{"formula": "Zr3ZnIn2", "sg": "P4/mmm", "case": "(110) surface, 8.7 Å film", "xc": "HISS", "density of electronic states g(E) within roughly 0.2 eV on either side of the Fermi level [states/eV per atom]": 0.785}
{"formula": "Sn4Se3SC4N4F4", "sg": "Pm", "xc": "r2SCAN+rVV10", "ΔHf [eV/atom]": -0.62}
{"formula": "gallium aluminum oxide Ga2Al3O8", "sg": "C2/m", "xc": "DFT-PBEsol", "density of electronic states g(E) within roughly 0.4 eV on either side of the Fermi level [states/eV per atom]": 0.384}
{"formula": "TiSe3", "sg": "P21/m", "xc": "rev-vdW-DF2", "density of electronic states g(E) within roughly 0.4 eV on either side of the Fermi level [states/eV per atom]": 0.255}
{"formula": "(100) Hg2ZnSTe2 surface", "sg": "I-4m2", "case": "10.9 Å film", "xc": "r2SCAN+D3(BJ)-ATM", "specific surface energy [J m⁻²]": 0.31}
{"formula": "K2AgAuZrTe4", "sg": "C222", "xc": "SCAN+rVV10", "remark": "doubtful", "conduction-band effective mass [m_e]": 0.53}
{"formula": "CsRbTl2I4", "sg": "P2/m", "case": "Hg substituting for Tl (site 1 of 2), 1 in 8", "xc": "CAM-B3LYP", "remark": "doubtful", "calculated width of the largest electronic gap close to EF [eV]": 3.318}
{"formula": "LaCoPbGeSi", "sg": "Imm2", "xc": "DFT-r2SCAN", "density ρ [g cm⁻³]": 8.148, "mean nearest-neighbor separation [Å]": 2.497, "mean separation ⟨d⟩ between germanium and its 2 closest neighbors [Å]": 2.373, "mean separation ⟨d⟩ between lead and its 2 closest neighbors [Å]": 2.564}
{"formula": "niobium vanadium tungsten oxide NbVW2O10", "sg": "C2", "xc": "DFT-r2SCAN", "remark": "doubtful: the cell and its end members may not have kept one structure", "formation energy referenced to the C2/c phases of NbWO5 and VWO5 [meV/atom]": -7.115}
{"formula": "LaY3Ag2 intermetallic", "sg": "P4/mmm", "xc": "DFT-r2SCAN", "calculated band gap [eV]": 0.00}
{"formula": "YMnAu4 intermetallic", "sg": "P4/mmm", "xc": "DFT-HSE06", "density of electronic states g(E) within roughly 0.2 eV on either side of the Fermi level [states/eV per atom]": 0.273, "spin polarisation in the vicinity of the Fermi level [%]": -12.42, "highest spin magnetic moment among all atomic sites [μB]": 4.479}
{"formula": "Hf3Au2CuAl3 intermetallic", "sg": "P-62m", "xc": "DFT-r2SCAN", "calculated band gap [eV]": 0.00}